Computed values

## chalcopyrite magnesium silicon arsenide
r2SCAN results
largest principal value of the lattice thermal conductivity tensor at room temperature calculated with the r²SCAN functional: 21.35 W/m-K